{"formula": "rhombohedral intermetallic ZrTiNb8", "sg": "R3m, rhombohedral", "xc": "r²SCAN", "magnetic moment per atom [Bohr magnetons per atom]": 0.00}
{"formula": "MnIrS4", "sg": "P21/c", "xc": "LDA", "inverse absorption coefficient α⁻¹ at 30.4 nm from time-dependent density functional theory [nm]": 34.9, "inverse absorption coefficient α⁻¹ at 58.4 nm from time-dependent density functional theory [nm]": 6.7, "TDDFT reflectance at 30.4 nm [%]": 0.80, "TDDFT reflectance at 58.4 nm [%]": 32.5, "1/e absorption depth at 30.4 nm normalised to that at 58.4 nm": 5.2}
{"formula": "rhombohedral Si8B2As4O25", "sg": "R3, rhombohedral", "xc": "r²SCAN+rVV10", "E_f [eV/atom]": -2.49}
{"formula": "orthorhombic intermetallic SrNiIn4", "sg": "Cmcm, orthorhombic", "xc": "r²SCAN+rVV10, from the optical spectrum", "plasma frequency ωp of the free electrons [eV]": 4.97}
{"formula": "LaPd2B2C", "sg": "I4/mmm", "xc": "GGA-PBE", "volume per atom [Å3/atom]": 13.6}
{"formula": "monoclinic ZrMgBr4Cl2", "sg": "C2, monoclinic", "xc": "r²SCAN+rVV10", "volume per atom [Å3/atom]": 29.0}
{"formula": "trigonal lithium rhodium sulfide LiRhS2", "sg": "P-3m1, trigonal", "case": "temperature: 300, bands: hse06, carriers: holes, doping: 19", "xc": "AMSET without the carriers' screening of phonons (r²SCAN's bands fitted to HSE06's, with spin-orbit coupling)", "p-type carrier mobility at 300 K computed with AMSET [cm²/(V s)]": 35, "hole drift mobility along the second-best axis at T = 300 K from AMSET [cm²/(V s)]": 46, "relative contribution of polar optical phonons to hole scattering in the pure crystal at 300 K [%]": 85, "hole POP scattering rate at 300 K (undoped crystal) [per ps]": 30.8, "AMSET carrier mobility at a p-type doping level of 10¹⁹ cm⁻³ and T = 300 K [cm²/(V s)]": 19, "σ (p = 10¹⁹ cm⁻³, 300 K, AMSET) [S/cm]": 31}
{"formula": "orthorhombic intermetallic LiGaAl", "sg": "Cmcm, orthorhombic", "xc": "GGA-PBE", "volume per atom [Å3/atom]": 16.3}
{"formula": "Cu3TaSe3S", "sg": "R3m", "xc": "GGA-PBE", "volume per atom [Å3/atom]": 23.0}
{"formula": "InSn2Br5", "sg": "I4/mcm", "xc": "r²SCAN+rVV10", "magnetic moment per atom [Bohr magnetons per atom]": 0.00}
{"formula": "trigonal PbSiP", "sg": "P-3m1, trigonal", "xc": "optB86b-vdW", "E_f [eV/atom]": -0.06}
{"formula": "orthorhombic Al3Zn2Sb3Se2", "sg": "Imm2, orthorhombic", "xc": "DD-r²SCANH with spin-orbit coupling", "calculated energy gap [eV]": 1.69}
{"formula": "rhombohedral thallium scandium oxide TlScO2", "sg": "R-3m, rhombohedral", "xc": "r²SCAN+rVV10", "wavenumber of the softest optical phonon [1/cm]": 36, "maximum phonon frequency ω_max at Γ (with NAC) [1/cm]": 585}
{"formula": "Cs2ThO3", "sg": "Cmc21", "xc": "HSE", "calculated energy gap [eV]": 4.00}
{"formula": "orthorhombic barium gallium hafnium nitride BaGaHfN3", "sg": "Cmcm, orthorhombic", "xc": "r²SCAN", "E_f [eV/atom]": -1.11}
{"formula": "triclinic KHCO3", "sg": "P1, triclinic", "xc": "r²SCAN", "crystal density [g/cm³]": 2.14, "atomisation energy per atom [eV/atom]": 4.83}
{"formula": "tetragonal intermetallic PdGa5", "sg": "I4/mcm, tetragonal", "xc": "GGA-PBEsol", "crystal density [g/cm³]": 7.46, "density of states at the Fermi energy [per eV per atom]": 0.24}
{"formula": "rhombohedral GaGe2Te", "sg": "R3m, rhombohedral", "xc": "r²SCAN+D4", "crystal density [g/cm³]": 5.37, "energy relative to the most stable decomposition products [meV per atom]": 4}
{"formula": "MgHgIn", "sg": "Imm2", "xc": "r²SCAN, from the optical spectrum", "plasma frequency ωp of the free electrons [eV]": 8.31}
{"formula": "Li5Mg2N3", "sg": "R-3m", "xc": "HSE", "calculated minimum direct band gap [eV]": 2.30}
{"formula": "hexagonal lithium aluminum oxide LiAlO2", "sg": "P63mc, hexagonal", "xc": "time-dependent LDA", "main EELS peak energy (TDDFT) [eV]": 24.0}
{"formula": "orthorhombic BeP2O6", "sg": "Aea2, orthorhombic", "xc": "r²SCAN+rVV10", "remark": "without LO-TO splitting", "maximum zone-center phonon frequency (no LO-TO splitting) [1/cm]": 1340}
{"formula": "tetragonal WKO2N", "sg": "P4mm, tetragonal", "xc": "DD-r²SCANH with spin-orbit coupling", "smallest vertical gap relative to the band gap Eg, both from DD-r2SCANH [eV]": 0.18}
{"formula": "tetragonal iridium palladium platinum hydride Ir3Pd3Pt4H2", "sg": "P-4m2, tetragonal", "xc": "r²SCAN", "width of the photon-energy range with indefinite permittivity [eV]": 0.00, "CIELAB chroma C*ab": 3, "perceptual lightness L*": 89, "redness (a*)": 1, "colour coordinate b*": 3, "lowest of the three principal plasma energies [eV]": 3.92}
{"formula": "cubic indium chloride InCl", "sg": "Fm-3m, cubic", "experiment": "InCl (P213): formation enthalpy -186.2 kJ/mol (298.15 K)", "xc": "r²SCAN+rVV10", "E_f [eV/atom]": -0.91}
{"formula": "YThSe2", "sg": "R-3m", "xc": "GGA-PBEsol", "crystal density [g/cm³]": 8.25, "density of states at the Fermi energy [per eV per atom]": 0.62}
{"formula": "rhombohedral CBrCl3", "sg": "R3m, rhombohedral", "xc": "r²SCAN", "Vzz(Cl) [10²¹ V/m²]": 41.17, "field-gradient asymmetry (Vxx − Vyy)/Vzz at the Cl nucleus": 0.01, "³⁵Cl NQR frequency [MHz]": 40.67, "CQ(³⁵Cl) [MHz]": 81.34}
{"formula": "monoclinic CaNbO4H", "sg": "P21, monoclinic", "xc": "r²SCAN", "static dielectric constant": 22.4}
{"formula": "cubic silver cadmium antimonide AgCdSb", "sg": "F-43m, cubic", "xc": "r²SCAN+rVV10", "E_f [eV/atom]": 0.01}
{"formula": "cubic potassium bismuth fluoride KBiF6", "sg": "Ia-3, cubic", "xc": "r²SCAN+rVV10", "crystal density [g/cm³]": 4.58, "energy relative to the most stable decomposition products [meV per atom]": 13, "atomisation energy per atom [eV/atom]": 3.51}
{"formula": "TiF2", "sg": "Fm-3m", "xc": "r²SCAN+rVV10", "E_f [eV/atom]": -3.25}
{"formula": "triclinic barium phosphide BaP8", "sg": "P-1, triclinic", "xc": "LDA", "inverse absorption coefficient α⁻¹ at 30.4 nm from time-dependent density functional theory [nm]": 169.5, "inverse absorption coefficient α⁻¹ at 58.4 nm from time-dependent density functional theory [nm]": 18.8, "TDDFT reflectance at 30.4 nm [%]": 0.29, "TDDFT reflectance at 58.4 nm [%]": 9.2, "1/e absorption depth at 30.4 nm normalised to that at 58.4 nm": 9.0}